Calculated properties

r2SCAN+rVV10 gives an YSi2(10-10) (P6/mmm)/PaAs(100) (Fm-3m) stack a work of separation of 1.59 J/m², a shortest distance across of 2.74 Å and a contact potential of 1.29 eV. r2SCAN+rVV10 gives Cmcm SnSe(010) on F-43m GaP(110) a work of separation of 0.40 J/m², a shortest distance across of 2.92 Å and an interface dipole of -0.27 eV. r2SCAN+rVV10 predicts that a Li3TaO4(001) (C2/c)/Ga2O3(100) (C2/m) stack has a work of separation of 1.80 J/m², a shortest distance across of 1.94 Å and an interface dipole of -0.38 eV. r2SCAN+rVV10 gives the Ti(0001)/CaO(001) (rock salt structure) interface (remark: this method failed a lab check: a work of adhesion's change between two substrates) a work of separation of 1.47 J/m², a work of adhesion (at most twice the metal's surface energy) of 1.47 J/m² and a contact angle of 113 degrees. r2SCAN+rVV10 gives Mo(110) on SrF2(111) (fluorite structure) (remark: this method failed a lab check: a work of adhesion's change between two substrates) a work of separation of 0.59 J/m², a work of adhesion (at most twice the metal's surface energy) of 0.59 J/m² and a contact angle of 146 degrees. r2SCAN+rVV10 predicts that Pm-3m ThRh3(100) on P-62m CaAgP(10-10) (remark: this method failed a lab check: work of separation) has a work of separation of 3.65 J/m². r2SCAN+rVV10 gives P63/m Nb3Te4(10-10) on Fm-3m CdF2(110) (remark: this method failed a lab check: work of separation) a work of separation of 1.20 J/m². r2SCAN+rVV10 predicts that a RbLaSe2(11-20) (R-3m)/SrO(100) (Fm-3m) stack has a work of separation of 0.60 J/m², a shortest distance across of 2.28 Å and an interface dipole of 1.35 eV. r2SCAN+rVV10 predicts that Ag(001) on Si-ended V3Si(111) (A15 structure) has a work of separation of 2.48 J/m², a work of adhesion (at most twice the metal's surface energy) of 2.48 J/m², a contact angle of 23 degrees and a spacing of 1.60 Å. r2SCAN+rVV10 predicts that I4/mcm CsN3(100) on Pmn21 Cu2CdSiS4(010) has a work of separation of 0.50 J/m², a shortest distance across of 2.04 Å and an interface dipole of -1.58 eV. r2SCAN+rVV10 predicts that a Cd(0001) (P63/mmc)/HfS2(0001) (P-3m1) stack (remark: this method failed a lab check: work of separation) has a work of separation of 0.49 J/m². r2SCAN+rVV10 predicts that the Ta(110)/Zr-terminated CaZrO3(010) (orthorhombic perovskite structure) interface (remark: this method failed a lab check: a work of adhesion's change between two substrates) has a work of separation of 2.21 J/m², a work of adhesion (at most twice the metal's surface energy) of 2.21 J/m² and a contact angle of 103 degrees. r2SCAN+rVV10 gives a LaGa2(0001) (P6/mmm)/BiF3(100) (Pnma) stack (remark: this method failed a lab check: work of separation) a work of separation of 3.44 J/m². r2SCAN+rVV10 predicts that the Ag(111)/NbB(111) (CrB structure) interface has a work of separation of 2.42 J/m², a work of adhesion (at most twice the metal's surface energy) of 2.42 J/m², a contact angle of 18 degrees and a spacing of 2.20 Å. r2SCAN+rVV10 gives a TiSi2(021) (Cmcm)/GeSe(100) (Pnma) stack (remark: this method failed a lab check: work of separation) a work of separation of 0.75 J/m². r2SCAN+rVV10 gives a Bi4Se3(0001) (R-3m)/HfO2(100) (Pca21) stack (remark: this method failed a lab check: work of separation) a work of separation of 0.40 J/m².